Simulation summary

ordered Zn$_{0.75}$Cd$_{0.25}$S$_{0.5}$Se$_{0.5}$ [Pm] by DFT-PBE -> volume 23.3 Å3/atom